Computed values

hexagonal HfNbCSn (10-10) surface in P6_3mc, slab thickness = 8.4 Å by DFT-PBEsol => surface formation energy 2.55 J/m^2
BaNiSi in P4/nmm, (100) surface, 6.0 Å film by DFT-HSE06 (remark: doubtful: it includes the strain energy of another functional's geometry) => surface formation energy 0.77 J/m^2
tetragonal PtAu5Ag4 (101) surface in P4/mmm, slab thickness = 11.3 Å by N12 (remark: doubtful: it includes the strain energy of another functional's geometry) => surface formation energy 1.15 J/m^2
tetragonal YSc2Al (110) surface in P4mm, slab thickness = 11.7 Å by WC (remark: doubtful: it includes the strain energy of another functional's geometry) => surface formation energy 1.17 J/m^2
InAs in P42/mnm, (001) surface, 8.6 Å film by DFT-HSE06 => surface formation energy 0.49 J/m^2; vs observed: InAs (F-43m): surface energy = 0.43 J/m² (single crystal, (110) face, indentation)
trigonal MgIr2Sn2 (11-20) surface in P-3m1, slab thickness = 8.9 Å by TM (remark: doubtful: it includes the strain energy of another functional's geometry) => surface formation energy 1.36 J/m^2
Ni3Au2CuSn6 in P-3m1, (10-10) surface, 7.0 Å film by DFT (LDA) (remark: doubtful: it includes the strain energy of another functional's geometry) => surface formation energy 1.30 J/m^2
cubic TiV2Mo (110) surface in Fm-3m, slab thickness = 4.3 Å by HSEsol (remark: doubtful: it includes the strain energy of another functional's geometry) => surface formation energy 2.55 J/m^2
rhombohedral AuSn2Bi (11-20) surface in R-3m, slab thickness = 6.4 Å by DFT-r2SCAN => surface formation energy 0.52 J/m^2
tetragonal Mn2AlSi (110) surface in P4/mmm, slab thickness = 8.1 Å by DFT (LDA) (remark: doubtful: it includes the strain energy of another functional's geometry) => surface formation energy 2.15 J/m^2
Zr2MnCu in P4/mmm, (110) surface, 6.8 Å film by DFT-r2SCAN => surface formation energy 1.92 J/m^2
orthorhombic BeCdSe2 (100) surface in Pmn2_1, slab thickness = 11.7 Å by WC (remark: doubtful: it includes the strain energy of another functional's geometry) => surface formation energy 0.45 J/m^2
monoclinic ordered In0.5GaAl0.5O3 (100) surface in C2/c, slab thickness = 9.3 Å by DFT-r2SCAN => surface formation energy 1.22 J/m^2
Mg5In4Al in P4/mmm, (110) surface, 8.9 Å film by DFT-PBEsol => surface formation energy 0.71 J/m^2
tetragonal CaY2Ru (110) surface in P4/mmm, slab thickness = 12.0 Å by PET-MAD-S 1.6 (machine-learned potential) => surface formation energy 0.88 J/m^2
tetragonal Zr2Co2Au (100) surface in P4/mbm, slab thickness = 10.4 Å by DFT-PBEsol => surface formation energy 2.16 J/m^2
FePt2Ni in I-4m2, (100) surface, 3.7 Å film by PBEsol+SOC (remark: doubtful: it includes the strain energy of another functional's geometry) => surface formation energy 2.32 J/m^2
orthorhombic InAl2As3 (100) surface in Pmn2_1, slab thickness = 8.2 Å by DFT-HSE06 => surface formation energy 0.68 J/m^2
tetragonal ordered Ta0.5Nb0.5W (110) surface in P4/mmm, slab thickness = 9.1 Å by HSEsol+SOC (remark: doubtful: it includes the strain energy of another functional's geometry) => surface formation energy 3.31 J/m^2
Ra2Sn in Fm-3m, (311) surface, 10.2 Å film by DFT-r2SCAN => surface formation energy 0.54 J/m^2
MgNd2TiO6 in P21/c, (010) surface, 5.6 Å film by rigid-ion Morse (force field) => surface formation energy 1.36 J/m^2
trigonal PtNiAgAl3 (11-20) surface in P3m1, slab thickness = 7.2 Å by DFT-PBEsol => surface formation energy 1.37 J/m^2
tetragonal LaVNiP2 (100) surface in I-4m2, slab thickness = 7.6 Å by DFT-PBEsol => surface formation energy 1.47 J/m^2
Mg6Ga2N in Fm-3m, (111) surface, 19.8 Å film by DFT-HSE06 (remark: doubtful: it includes the strain energy of another functional's geometry) => surface formation energy 0.70 J/m^2
tetragonal IrAu2Zn5 (100) surface in I4/mmm, slab thickness = 4.0 Å by MACE-MPA-0 (machine-learned potential) (remark: doubtful: the cells may differ in a second way, such as a distortion that only some of them made, so their differences needn't come from the stated change) => surface formation energy 0.85 J/m^2
trigonal SrMgAu2Ga2 (10-10) surface in P-3m1, slab thickness = 11.6 Å by DFT-PBEsol => surface formation energy 1.19 J/m^2
orthorhombic Hf2Pd2Au (110) surface in Cmcm, slab thickness = 9.3 Å by optB88-vdW (remark: doubtful: it includes the strain energy of another functional's geometry) => surface formation energy 2.01 J/m^2
monoclinic Tl2RuCl2Br4 (110) surface in C2/m, slab thickness = 5.7 Å by SevenNet-l3i5 (machine-learned potential) => surface formation energy 0.03 J/m^2
ThCr2Si2-type BaRu2As2 in I4/mmm, (101) surface, 3.9 Å film by DFT-PBEsol => surface formation energy 1.39 J/m^2
cubic MgAg2Cu (110) surface in Fm-3m, slab thickness = 8.9 Å by EAM (force field) => surface formation energy 0.71 J/m^2
monoclinic Y5HfN6 (010) surface in C2/m, slab thickness = 5.1 Å by optB88-vdW (remark: doubtful: it includes the strain energy of another functional's geometry) => surface formation energy 2.52 J/m^2
Th2NSbO in I-4m2, (100) surface, 12.0 Å film by SCAN+rVV10 (remark: doubtful: it includes the strain energy of another functional's geometry) => surface formation energy 1.62 J/m^2